Simulation summary

With a fit to the RPA's screening (on r²SCAN's bands), we obtain for the scandium zirconium oxide Sc2Zr5O13 (R3) an inverse range of the dielectric screening of 1.46 Å⁻¹.

Calculations on ordered Mg0.2Zn0.8S (P3m1) with a fit to the RPA's screening (on r²SCAN's bands) yield an inverse range of the dielectric screening of 1.26 Å⁻¹.